Calculated properties

bulk diffusion of Cl in Rh; RPBE+D4 (remark: the same calculation in r2SCAN missed its lab check); vacancy-mediated migration barrier of substitutional Cl on Rh sites, as an Cl–vacancy pair 2.51 eV